formula	case	functional	remark	result
Si0.5Ge0.5(100)-(2×1), with one Cl on each dimer atom, after adsorbing 0.8 O per nm²	reaction H2O(g) → O(surface) + H2(g), 1.23 nm² cell	HSE06//r²SCAN+rVV10	r2SCAN+rVV10 missed its lab check on metals; a rebuilt layer, which a real surface needn't reach; one random arrangement of the alloy	mean energy of reaction for building up this coverage from zero -0.86 eV
initially bare Al(100), after adsorbing 9.4 Cl per nm²	reaction Cl(g) → Cl(surface), 1.27 nm² cell	RPBE//r²SCAN+rVV10	r2SCAN+rVV10 missed its lab check; a rebuilt layer, which a real surface needn't reach	mean energy of reaction for building up this coverage from zero -3.24 eV
clean Cu(111) surface after uptake of 4.6 S atoms/nm²	reaction S(g) → S(surface), 0.66 nm^2 surface supercell	RPBE//r²SCAN+rVV10	r2SCAN+rVV10 missed its lab check	mean energy of reaction for building up this coverage from zero -3.82 eV
rearranged OH-bearing amorphous Al$_{2}$O$_{3}$ surface at an adsorbed HF coverage of 7.2 nm⁻²	reaction HF(g) → HF(surface, split or whole), 1.11 nm^2 surface supercell	r²SCAN+rVV10	not checked against measurements; a rebuilt layer, which a real surface needn't reach; one patch of a glass that a learned potential made	mean energy of reaction for building up this coverage from zero -1.37 eV; incremental reaction energy, averaged from 5.4 per nm² up to this coverage -1.07 eV
O adsorbed on clean Ge(100)-p(2×2) with tilted dimers, 9.4 atoms/nm²	reaction H2O(g) → O(surface) + H2(g), 1.28 nm^2 surface supercell	HSE06//r²SCAN+rVV10	r2SCAN+rVV10 missed its lab check on metals; a rebuilt layer, which a real surface needn't reach	mean energy of reaction for building up this coverage from zero -0.02 eV
Br adsorbed on clean Si(100)-p(2×2) with tilted dimers, 13.5 atoms/nm²	reaction 1/2 Br2(g) → Br(surface), 1.18 nm^2 surface supercell	rev-vdW-DF2//r²SCAN+rVV10	r2SCAN+rVV10 missed its lab check on metals; a rebuilt layer, which a real surface needn't reach	mean energy of reaction for building up this coverage from zero -1.59 eV; incremental reaction energy, averaged from 10.2 per nm² up to this coverage -1.11 eV
amorphous HfO2 with 6.7 OH per nm², after replacing 5.0 OH per nm² by Cl	reaction OH(surface) + 1/2 Cl2(g) → Cl(surface) + 1/2 O2(g) + 1/2 H2(g), 1.20 nm² cell	r²SCAN+rVV10	not checked against measurements; a rebuilt layer, which a real surface needn't reach; one patch of a glass that a learned potential made	mean energy of reaction for building up this coverage from zero 1.27 eV
clean Mo(110) surface after uptake of 3.6 F atoms/nm²	reaction 1/2 F2(g) → F(surface), 0.84 nm^2 surface supercell	r²SCAN+rVV10	this method missed its lab check	mean energy of reaction for building up this coverage from zero -4.37 eV; incremental reaction energy, averaged from 1.2 per nm² up to this coverage -4.40 eV
AlN(10-10), bare before modification, with each of 3.2 N per nm² replaced by 3 Br	reaction N(surface) + 3/2 Br2(g) → 3 Br(surface) + 1/2 N2(g), 0.93 nm^2 surface supercell	rev-vdW-DF2//r²SCAN+rVV10	not checked against measurements; a rebuilt layer, which a real surface needn't reach	mean energy of reaction for building up this coverage from zero -4.05 eV
F/NH-terminated β-Si$_{3}$N$_{4}$(0001) surface (6.0 F and 6.0 NH per nm²) after replacement of 0.7 N atoms per nm² with 3 F each	reaction N(surface) + 3/2 F2(g) → 3 F(surface) + 1/2 N2(g), 1.50 nm^2 surface supercell	HSE06//r²SCAN+rVV10	not checked against measurements; a rebuilt layer, which a real surface needn't reach	mean energy of reaction for building up this coverage from zero -9.87 eV
initially bare bixbyite In2O3(111), after replacing 5.1 O per nm² by S	reaction O(surface) + H2S(g) → S(surface) + H2O(g), 1.78 nm² cell	RPA@PBEsol//r²SCAN+rVV10	not checked against measurements	mean energy of reaction for building up this coverage from zero -1.00 eV
rearranged form of bare β-Ga2O3(010), after adsorbing 0.7 HBr per nm²	reaction HBr(g) → HBr(surface, split or whole), 1.37 nm² cell	HSE06//r²SCAN+rVV10	not checked against measurements	mean energy of reaction for building up this coverage from zero -2.35 eV
initially bare (10-10) surface of wurtzite ZnO, with 1.5 nm⁻² O each replaced by 2 Cl	reaction O(surface) + 2 HCl(g) → 2 Cl(surface) + H2O(g), 1.34 nm^2 surface supercell	r²SCAN+rVV10	not checked against measurements	mean energy of reaction for building up this coverage from zero -2.50 eV; incremental reaction energy, averaged from 0.7 per nm² up to this coverage -2.48 eV
α-quartz SiO$_{2}$(0001) with 9.7 geminal silanols per nm², after replacing 3.5 OH per nm² by F	reaction OH(surface) + 1/2 F2(g) → F(surface) + 1/2 O2(g) + 1/2 H2(g), 1.44 nm^2 surface supercell	HSE06//r²SCAN+rVV10	not checked against measurements	mean energy of reaction for building up this coverage from zero -0.50 eV